According to r²SCAN, As incorporated on the Se sublattice in rhombohedral Sn₂SeO₃ (space group No. 166) (1 in 4) has a substitution energy of 2.2 eV.
According to GGA-PBEsol, Zn incorporated on the Cu sublattice in NiAs-type SnCu (1 in 16) has a substitution energy of 0.3 eV.
At the MACE-MPA-0 (machine-learned potential) level, Ga incorporated on the Si sublattice in rhombohedral ordered RuGe₀.₇₅Si₀.₂₅ (space group No. 146) (1 in 4) shows a substitution energy of 0.5 eV.
According to GGA-PBEsol, N incorporated on the C sublattice in rock-salt tantalum carbide (1 in 16) has a substitution energy of -1.1 eV.
At the MACE-MPA-0 (machine-learned potential) level, Pd substituting for Ir in ThIr3B2 (space group P6/mmm) (1 in 18) shows a substitution energy of 0.6 eV.
According to PET-OMat-S (machine-learned potential), Se incorporated on the As sublattice (site 1 of 3) in rhombohedral ordered InP₀.₂₅As₀.₇₅ (space group No. 160) (1 in 12) has a substitution energy of -0.5 eV.
According to MS2, P incorporated on the Ge sublattice (site 3 of 3) in trigonal ordered Ge₀.₃₇₅Si₀.₆₂₅ (space group No. 156) (1 in 12) (remark: doubtful: it includes the strain energy of another functional's geometry) has a substitution energy of 0.4 eV.
According to r²SCAN, Ti incorporated on the Zr sublattice in hexagonal BeZrB (space group No. 187) (1 in 8) has a substitution energy of 0.5 eV.